PET-OMAD-S (machine-learned potential) gives GeSi2O6 (C2) (-2.4% biaxial strain in the (001) plane) an atomic volume of 13 Å3/atom.
PBE gives Nb3Mo2CN4 (Amm2) (+1.5% biaxial strain in the (001) plane) a lattice parameter a of 2.897 angstrom, a cell length b of 2.983 angstrom, a lattice constant c of 25.22 angstrom, a density of 8.207 g/cc, a mean nearest-neighbor separation of 2.224 angstrom and a shortest Mo nearest-neighbour distance of 2.202 angstrom.
LAK gives InBSb₂ (P3m1) a near-Fermi-level density of states (DOS, window half-width ≈ 0.2 eV) of 0.203 states/eV per atom and a mean magnitude of the group velocity on the Fermi surface of 4.688 10⁵ m/s.
LDA gives chromium dibromide (CrBr₂) (P3̄m1) (under an applied pressure of 3 GPa) a theoretical bandgap energy of 0.0 eV.